{"compound": "amorphous HfO2 with 6.7×10¹⁴ OH/cm²", "system": "tetrakis(dimethylamido)hafnium adsorbed on a full inhibitor layer of acetic acid (bound by AcOH + OH* → C2H3O2* + H2O; 6.7 per nm²), less one molecule per cell,, 1.19 nm² cell", "method": "rev-vdW-DF2//r²SCAN+rVV10", "remark": "not checked against measurements; one patch of a glass that a learned potential made", "adsorption energy for molecular (undissociated) adsorption, negative if favorable [eV]": -0.78}
{"compound": "clean TiC(100)", "system": "reaction Ru(tmm)(CO)3 → C7H5O3Ru* + H* (by C-H scission; Ru(tmm)(CO)3 = tricarbonyl(trimethylenemethane)ruthenium), 1.21 nm² cell", "method": "r²SCAN+rVV10", "Bader net atomic charge of the reacting Ti at the saddle point [e]": 1.79, "Bader net atomic charge of the reacting C at the saddle point [e]": -0.49, "Bader net atomic charge of the reacting H at the saddle point [e]": 0.15}
{"compound": "TiN(111), with a full layer of O in the places of the next N, and H on one O in three, carrying the product of Ru(chd)(CO)3 → Ru(chd)(CO)2* + CO", "system": "H2 adsorbed, 0.93 nm² cell, gas at 10 Pa", "method": "transition-state theory on rev-vdW-DF2//r²SCAN+rVV10", "remark": "not checked against measurements", "log₁₀ of the equilibrium fractional surface coverage of the undissociated molecule at 250 °C, reactions excluded": -7.4}
{"compound": "wz-CoO(0001) with 5.7 bridging OH nm⁻², as a model of the native oxide on cobalt", "system": "reaction Ru(EtCp)2 → C14H17Ru* + H* (by C-H scission, and then H2O leaves to the gas; Ru(EtCp)2 = bis(ethylcyclopentadienyl)ruthenium) at a full inhibitor layer of (dimethylamino)trimethylsilane (bound by SiMe3(NMe2) + H* → SiC3H9* + C2H7N; 2.8 per nm²), 1.40 nm² cell", "method": "HSE06-D3(BJ)//r²SCAN+rVV10", "remark": "not checked against measurements", "adsorbed-product state energy with respect to the isolated reactants [eV]": 1.36, "energy of the separated products relative to the separated reactants [eV]": 2.16}
{"compound": "hydroxylated monoclinic ZrO2(-111), with 4.5 bridging OH per nm², carrying the product of O-H* + Ru(cymene)(chd) → O-Ru(cymene)(chd·H)*", "system": "reaction Ru(cymene)(chd·H)* + H2 → RuH(cymene)(chd·H)* + H* (with that H on an atom that held the fragment), 1.33 nm² cell, gas at 10 Pa", "method": "transition-state theory on HSE06-D3(BJ)//r²SCAN+rVV10", "remark": "not checked against measurements; a lower path may exist; with estimated vibrations", "activation energy of the reaction from the adsorbed state, from the local Arrhenius slope at 250 °C [eV]": 0.71, "log k (base 10, k in s⁻¹) for the surface reaction from the adsorbed state at 250 °C": 5.8, "log10 kr (reverse reaction, kr in s⁻¹) at 250 °C": 5.5, "log10 of the forward rate per site in s⁻¹ at 250 °C, ignoring the reverse reaction": -2.8}
{"compound": "amorphous Al2O3 with 7.2×10¹⁴ OH/cm²", "system": "reaction [C6H5N]H* + MoO2(acac)2 → [C6H5N]MoO2(acac)* + Hacac (MoO2(acac)2 = bis(acetylacetonato)dioxomolybdenum) at a full inhibitor layer of aniline (bound by aniline + OH* → C6H6N* + H2O; 4.5 per nm²), less one molecule per cell,, 1.11 nm² cell, gas at 10 Pa", "method": "transition-state theory on HSE06-D3(BJ)//r²SCAN+rVV10", "remark": "not checked against measurements; one patch of a glass that a learned potential made; the slab has a lower form; with estimated vibrations", "log10 kr (reverse reaction, kr in s⁻¹) at 250 °C": -3.2, "decadic logarithm of the reaction probability per incident molecule at 250 °C": -16.7}
{"compound": "amorphous Ta2O5 with 4.7×10¹⁴ OH/cm²", "system": "MoCl5 adsorbed on a full inhibitor layer of butanethiol (bound by BuSH + OH* → C4H9S* + H2O; 3.1 per nm²), less one molecule per cell,, 1.27 nm² cell", "method": "transition-state theory on optB88-vdW//r²SCAN+rVV10", "remark": "not checked against measurements; one patch of a glass that a learned potential made; the slab has a lower form; with estimated vibrations", "Arrhenius E_des for intact molecular desorption at 400 °C [eV]": 1.47, "log10 of the rate coefficient for molecular desorption in s⁻¹ at 250 °C": 3.1, "log10 of the rate coefficient for molecular desorption in s⁻¹ at 400 °C": 6.3, "log10 of the rate coefficient for molecular desorption in s⁻¹ at 550 °C": 8.3}
{"compound": "clean cobalt (0001) surface", "system": "reaction C2H5O* + H2 → EtOH + H* at a full inhibitor layer of ethanol (bound by EtOH → C2H5O* + ½ H2; 5.4 per nm²), 1.47 nm² cell", "method": "rev-vdW-DF2//r²SCAN+rVV10", "remark": "r2SCAN+rVV10 missed its lab check on layers' densities and losses; a bond of the adsorbed molecule is much longer than in the gas", "ETS − EIS, with the adsorbed state as initial state (IS) [eV]": 0.55}
{"compound": "amorphous SiO2 with 4.1×10¹⁴ OH/cm²", "system": "dicobalt hexacarbonyl tert-butylacetylene adsorbed on a full inhibitor layer of (dimethylamino)trimethylsilane (bound by SiMe3(NMe2) + H* → SiC3H9* + C2H7N; 2.8 per nm²), less one molecule per cell,, 1.45 nm² cell", "method": "r²SCAN+rVV10", "remark": "one patch of a glass that a learned potential made; the slab has a lower form", "minimum H(molecule)–O(surface) distance [angstrom]": 2.47, "Δz of the precursor's Co from the undisturbed layer's top heavy atom, positive above it [angstrom]": 2.1, "net QTAIM (Bader) charge of the adsorbed species [e]": -0.02}
{"compound": "clean ruthenium (0001) surface", "system": "HfCl4 adsorbed on a full inhibitor layer of (dimethylamino)dimethyl(octyl)silane (bound by SiMe2(nOct)(NMe2) → SiC12H28N* + ½ H2; 1.9 per nm²), 1.57 nm² cell", "method": "r²SCAN+rVV10", "remark": "not checked against measurements; it binds more strongly between the inhibitors; the inhibitors move aside, over an unknown barrier", "adsorption energy for molecular (undissociated) adsorption, negative if favorable [eV]": -0.58}
{"compound": "uncovered cubic TaN(100) in a distorted form", "system": "reaction HfCp(OMe)3 → C8H13HfO3* + H* (by C-H scission, on the surface's metal atoms; HfCp(OMe)3 = (cyclopentadienyl)trimethoxohafnium), 1.54 nm² cell", "method": "optB88-vdW//r²SCAN+rVV10", "remark": "not checked against measurements; a structure isn't fully relaxed; its electronic state is in doubt; the ideal slab's distortion is peculiar to this cell", "adsorbed-product state energy with respect to the isolated reactants [eV]": -4.36}
{"compound": "H-passivated 4H-SiC(0001) with one H atom per top-layer Si", "system": "reaction Si-H* + Hf(MeCp)2Me(OMe) → Si-Me* + HfH(MeCp)2(OMe) (Hf(MeCp)2Me(OMe) = methoxo(methyl)bis(methylcyclopentadienyl)hafnium), 0.98 nm² cell", "method": "r²SCAN+rVV10", "remark": "not checked against measurements; on the hexagonally stacked one of this polytype's two terraces", "adsorbed-product state energy with respect to the isolated reactants [eV]": -0.96, "energy of the separated products relative to the separated reactants [eV]": -0.28, "energy cost of desorbing the volatile by-product [eV]": 0.69}
{"compound": "clean tungsten (110) surface", "system": "reaction AlMe3 → C3H8Al* + H* (by C-H scission; AlMe3 = trimethylaluminium) at a full inhibitor layer of butanethiol (bound by BuSH → C4H9S* + ½ H2; 6.1 per nm²), 1.48 nm² cell", "method": "r²SCAN+rVV10", "remark": "the inhibitors move aside, over an unknown barrier", "Bader net atomic charge of the reacting W at the saddle point [e]": 0.20, "Bader net atomic charge of the reacting C at the saddle point [e]": -0.89, "Bader net atomic charge of the reacting H at the saddle point [e]": -0.12}
{"compound": "F/NH-terminated amorphous Si3N4 (4.3 F nm⁻², 4.3 NH nm⁻²)", "system": "reaction Hf(OtBu)4 → Hf(OtBu)3* + OtBu* (opening one of the surface's Si-N bonds; Hf(OtBu)4 = tetrakis(tert-butoxo)hafnium), 1.16 nm² cell", "method": "r²SCAN+rVV10", "remark": "not checked against measurements; its edge-sharing tetrahedra may be unusually reactive; one patch of a glass that a learned potential made; the slab has a lower form", "adsorbed-product state energy with respect to the isolated reactants [eV]": -1.01}
{"compound": "clean copper (111) surface", "system": "trihydrido(trimethylamine)aluminium adsorbed on a full inhibitor layer of aniline (bound by aniline → C6H6N* + ½ H2; 5.4 per nm²), 1.48 nm² cell", "method": "rev-vdW-DF2//r²SCAN+rVV10", "remark": "not checked against measurements", "adsorption energy for molecular (undissociated) adsorption, negative if favorable [eV]": -0.31}
{"compound": "amorphous InGaZnO4 with 6.9 OH per nm²", "system": "reaction O-H* + HfCp(NMe2)3 → O-Hf(NMe2)3* + CpH (HfCp(NMe2)3 = (cyclopentadienyl)tris(dimethylamido)hafnium), 1.16 nm² cell", "method": "optB88-vdW//r²SCAN+rVV10", "remark": "r2SCAN+rVV10 missed its lab check on barriers; a higher saddle may lie on the way; crowded by its periodic images; one patch of a glass that a learned potential made; the slab has a lower form", "ETS − EIS, with the adsorbed state as initial state (IS) [eV]": 0.79, "saddle-point energy relative to the isolated reactants [eV]": -1.78}
{"compound": "silicon (100)-(2×1) surface in which every dimer carries one NH2 group and one hydrogen atom (NH2 always on the same side of the row)", "system": "reaction Si-H* + Hf(NEtMe)4 → Si-Hf(NEtMe)3* + HNEtMe (Hf(NEtMe)4 = tetrakis(ethylmethylamido)hafnium), 1.18 nm² cell, gas at 10 Pa", "method": "transition-state theory on ωB97M-V//r²SCAN+rVV10", "remark": "r2SCAN+rVV10 missed its lab check on sticking probabilities; a lower path may exist; crowded by its periodic images; with estimated vibrations", "log k (base 10, k in s⁻¹) for the surface reaction from the adsorbed state at 250 °C": -0.4}
{"compound": "W native oxide, modeled as a-WO3 with 4.1 OH/nm²", "system": "tricarbonyl(1,3-cyclohexadiene)ruthenium adsorbed, 1.46 nm² cell", "method": "transition-state theory on rev-vdW-DF2//r²SCAN+rVV10", "remark": "not checked against measurements; one patch of a glass that a learned potential made", "Arrhenius E_des for intact molecular desorption at 250 °C [eV]": 0.51, "log10 of the rate coefficient for molecular desorption in s⁻¹ at 150 °C": 11.7, "log10 of the rate coefficient for molecular desorption in s⁻¹ at 250 °C": 12.9}
{"compound": "bare β-Mo2N(001)", "system": "reaction Hf(NMe2)4 → C8H23HfN4* + H* (by C-H scission, on the surface's metal atoms; Hf(NMe2)4 = tetrakis(dimethylamido)hafnium), 1.44 nm² cell, gas at 10 Pa", "method": "transition-state theory on r²SCAN+rVV10", "remark": "this method missed its lab check on sticking probabilities; assumes that the H is carried off; its electronic state is in doubt; r2SCAN+rVV10's magnetism here may be an artefact; the slab has a lower form", "log10 of the net rate per site in s⁻¹ at 150 °C, for this reaction in the absence of competing ones": 4.1, "log10 of the net rate per site in s⁻¹ at 250 °C, for this reaction in the absence of competing ones": 4.1, "log10 of the net rate per site in s⁻¹ at 350 °C, for this reaction in the absence of competing ones": 4.0, "log10 of the net rate per site in s⁻¹ at 450 °C, for this reaction in the absence of competing ones": 4.0}
{"compound": "hydroxylated (0001) face of hexagonal La2O3 at an areal OH density of 10.0 nm⁻²", "system": "reaction MoCl5 → MoCl4* + Cl*, 1.20 nm² cell, gas at 10 Pa", "method": "transition-state theory on ωB97M-V//r²SCAN+rVV10", "remark": "r2SCAN+rVV10 missed its lab check on sticking probabilities; a higher saddle may lie on the way; a lower path may exist; includes a rearrangement of the surface; other bonds change too; the product can fall back, so it assumes a further step that takes 1 s; the slab has a lower form; the surface has many forms, and lower ones may exist", "log10 of the net rate per site in s⁻¹ at 150 °C, for this reaction in the absence of competing ones": 1.7, "log10 of the net rate per site in s⁻¹ at 250 °C, for this reaction in the absence of competing ones": 1.5, "log10 of the net rate per site in s⁻¹ at 350 °C, for this reaction in the absence of competing ones": 1.5, "log10 of the net rate per site in s⁻¹ at 450 °C, for this reaction in the absence of competing ones": 1.4}
{"compound": "clean molybdenum (110) surface", "system": "reaction C3H9Si* → CH3* + C2H6Si* at a full inhibitor layer of (diethylamino)trimethylsilane (bound by SiMe3(NEt2) → C4H10N* + SiC3H9*; 1.3 per nm²), 1.54 nm² cell", "method": "r²SCAN+rVV10", "remark": "this method missed its lab check on layers' densities and losses", "energy barrier to reaction [eV]": 0.46}
{"compound": "bare Ta(110)", "system": "reaction SiMe3(NMe2) → SiMe3* + NMe2* (SiMe3(NMe2) = (dimethylamino)trimethylsilane), 1.23 nm² cell", "method": "rev-vdW-DF2//r²SCAN+rVV10", "remark": "r2SCAN+rVV10 missed its lab check on barriers; a higher saddle may lie on the way; an unconfirmed saddle", "ETS − EIS, with the adsorbed state as initial state (IS) [eV]": 0.56, "saddle-point energy relative to the isolated reactants [eV]": -0.38}
{"compound": "hydroxylated w-ZnO(0001) with 5.6 bridging OH nm⁻²", "system": "reaction O-H* + RuCp2 → O-Ru(C5H5)* + CpH (RuCp2 = bis(cyclopentadienyl)ruthenium), 1.08 nm² cell", "method": "r²SCAN+rVV10", "remark": "the polar slab has an unscreened field", "Ru–O bond length of the newly formed bond in the product [angstrom]": 1.96}
{"compound": "amorphous TiO2 with 4.1×10¹⁴ OH/cm²", "system": "reaction O-H* + Ru(EtCp)(NC4H4) → O-Ru(EtCp)* + pyrrole (Ru(EtCp)(NC4H4) = (ethylcyclopentadienyl)(pyrrolyl)ruthenium), 1.46 nm² cell, gas at 10 Pa", "method": "transition-state theory on rev-vdW-DF2//r²SCAN+rVV10", "remark": "this method missed its lab check on sticking probabilities; one patch of a glass that a learned potential made", "decadic logarithm of the reaction probability per incident molecule at 250 °C": -1.0}
{"compound": "hydrogen-passivated Si0.5Ge0.5(100)-(2×1) surface with a single H on every dimer atom", "system": "reaction Ge-H* + MoCl5 → Ge-MoCl4* + HCl, 1.22 nm² cell", "method": "HSE06-D3(BJ)//r²SCAN+rVV10", "remark": "not checked against measurements; one random arrangement of the alloy", "adsorbed-product state energy with respect to the isolated reactants [eV]": -1.14, "energy of the separated products relative to the separated reactants [eV]": -0.99, "energy cost of desorbing the volatile by-product [eV]": 0.15}
{"compound": "H/Ge(100)-(2×1) at one H per dimer atom", "system": "reaction Ge-H* + MoCl5 → Ge-MoCl4* + HCl, 1.28 nm² cell, gas at 10 Pa", "method": "transition-state theory on optB88-vdW//r²SCAN+rVV10", "remark": "r2SCAN+rVV10 missed its lab check on sticking probabilities; an electron probably moves on adsorption", "log10 of the net rate per site in s⁻¹ at 150 °C, for this reaction in the absence of competing ones": 4.2, "log10 of the net rate per site in s⁻¹ at 250 °C, for this reaction in the absence of competing ones": 4.1, "log10 of the net rate per site in s⁻¹ at 350 °C, for this reaction in the absence of competing ones": 3.8, "log10 of the net rate per site in s⁻¹ at 450 °C, for this reaction in the absence of competing ones": 3.5}